compound, space group, system, functional, WF [eV]
ε-Al30Mg23, -, "(10-11) surface plane, Mg termination above Al", r²SCAN, 3.7
OsAl, Pm-3m, "(100) surface, ending in Os over Al", r²SCAN, 5.3
tetragonal As2ScTi2Zr, No. 107, "(001) surface plane, Sc termination above As", r²SCAN, 2.4
cubic Laves phase Be2Nb, -, "(100) surface plane, 2 Be termination above Nb", r²SCAN, 4.3
ErAgPb, P-62m, "(11-21) surface, ending in half a plane of AgPb over Er", r²SCAN, 3.7
tetragonal Ag3Ca5, No. 140, "(110) surface plane, a half layer of Ca2Ag2 termination above 2 Ca", r²SCAN, 2.8
Ti6C3N2, C2/m, "(001) surface, ending in 2 N over 3 Ti", r²SCAN, 5.8
orthorhombic In4Mg4Sr3, No. 71, "(121) surface plane, Mg termination above In", r²SCAN, 3.5